Calculated properties

(-111)-oriented monoclinic HfO2 after surface hydroxylation (2.3 × 10¹⁴ terminal and 2.3 × 10¹⁴ bridging OH groups/cm²), surface Hf atom (bonded to 6 O, and to Se of the adsorbate; 1.8 Å below the adsorbate-free surface's top heavy atom) beside intact adsorbed H2Se, adsorbate coverage of 0.76 per nm²
functional: r²SCAN ΔSCF on r²SCAN+rVV10 geometries
remark: its lab check passed, but had no case like this; at best metastable, as a reacted form is lower; less sure for a transition metal in a compound
XPS chemical shift of Hf 4f7/2 from the substrate component: 0.13 eV
Hf 4f7/2 core-level shift excluding final-state screening, relative to the same line of the substrate: 0.12 eV
relaxation contribution to the Hf 4f7/2 chemical shift with respect to the substrate peak: 0.01 eV